DFT results

formula	space group	system	method	calculated band gap [eV]
double perovskite IrLaBa2O6	No. 148	+2.4% biaxial strain in the (0001) plane, other dimensions held	PBE	0.00